Pt2CdGa (space group P4/mmm) by PET-OMAD-S (machine-learned potential) => VRH shear modulus G 44.28 GPa, E_Hill 121.8 GPa, elastic stiffness c11 240.5 GPa, elastic stiffness c12 106.4 GPa, elastic stiffness c13 139.7 GPa, elastic stiffness c33 206.0 GPa
BaSr2Sb2 (space group P-3m1) by DFT (PBEsol) (remark: doubtful: it relaxed to a cell whose proportions differ from the given one's by over 8%) => VRH shear modulus G 14.95 GPa, E_Hill 38.35 GPa, ν_VRH 0.282, polycrystalline P-wave velocity 3.230 km s⁻¹, polycrystalline transverse sound velocity 1.779 km s⁻¹, θD from elastic constants 173.9 K
aluminum phosphide AlP3 (space group R-3m, #166) by GFN1-xTB (tight binding) => VRH shear modulus G 55.02 GPa, E_Hill 135.9 GPa, elastic stiffness c11 176.1 GPa, elastic stiffness c12 52.33 GPa, elastic stiffness c13 50.53 GPa, elastic stiffness c33 121.2 GPa
intermetallic LiScAuGa (space group F-43m, #216) by PET-OMat-S (machine-learned potential) => VRH shear modulus G 44.17 GPa, E_Hill 113.8 GPa, elastic stiffness c11 118.1 GPa, elastic stiffness c12 75.13 GPa, elastic stiffness c44 71.23 GPa, ν_VRH 0.288